Simulation summary

- Fe7 Nb4 Zr2(11-23) [R-3m]: DFT (r2SCAN) specific surface energy 2.6 J/m2